crystal & system & method & remark & defect-induced shift of the same atom's O K-edge onset [eV] & shift in the center of gravity of the O K-edge absorption relative to the same atom without the defect [eV] \\
\hline
amorphous indium-zinc oxide (2:1 In:Zn) & O atom (neighbours In at 2.12 Å (which has 5 O), In at 2.13 Å (5 O), In at 2.42 Å (5 O), In at 2.49 Å (6 O); 2.44 Å from the defect) at an O vacancy (charge +2; the missing O was bonded to 4 In; nearest metals In at 2.4 Å, In at 2.4 Å, In at 2.7 Å, In at 2.9 Å and Zn at 3.6 Å) & LAK with a full core hole on r2SCAN geometries & such values missed their lab check; a learned potential made the glass & -0.29 & -0.29 \\
non-crystalline In–Ga–Zn oxide with [In]:[Ga]:[Zn] = 2:3:1 & O atom (of a hydroxyl; neighbours Ga at 1.90 Å (which has 5 O), In at 2.09 Å (6 O); H at 0.983 Å; 0.98 Å from the defect) at interstitial H (charge +1; as a hydroxyl; nearest metals Ga at 2.5 Å, Ga at 2.6 Å, Ga at 2.6 Å, Zn at 2.7 Å and In at 2.8 Å) & r2SCAN with half a core hole & such values missed their lab check; a learned potential made the glass & 2.38 & 1.79 \\
non-crystalline In–Ga–Zn oxide with [In]:[Ga]:[Zn] = 3:1:2 & O atom (neighbours Ga at 1.98 Å (which has 4 O), Zn at 2.11 Å (4 O), In at 2.12 Å (5 O), Ga at 2.22 Å (5 O); 2.39 Å from the defect) at an O vacancy (charge 0; the missing O was bonded to 3 In and 1 Ga; nearest metals In at 1.5 Å, Ga at 1.8 Å, In at 2.3 Å, In at 2.4 Å and Zn at 3.0 Å) & LAK with a full core hole on r2SCAN geometries & such values missed their lab check; a learned potential made the glass; it may ionize in a larger cell & -0.83 & -0.23 \\
amorphous Ga-Zn oxide (Ga:Zn = 1:2) & O atom (of a hydroxyl; neighbours Ga at 1.89 Å (which has 4 O), Zn at 2.03 Å (4 O); H at 0.999 Å; 1.0 Å from the defect) at interstitial H (charge +1; as a hydroxyl; nearest metals Ga at 2.4 Å, Zn at 2.4 Å, Zn at 2.5 Å, Zn at 2.9 Å and Zn at 3.0 Å) & r2SCAN with a full core hole & such values missed their lab check; a learned potential made the glass; includes a lasting rearrangement of the glass & 1.15 & 1.20 \\